1. ReI3 in P21/m, Te on I's site, site 4f at 0.15 0.59 0.98: r²SCAN+rVV10 with HSE06 band edges ZPL energy for hole capture by the -1 charge state 1.01 eV, Franck–Condon relaxation energy on hole trapping by the -1 charge state 0.08 eV, emission peak energy for radiative hole capture in charge state -1 0.93 eV, full width at half maximum of the emission band at 300 K for hole capture at charge -1 0.15 eV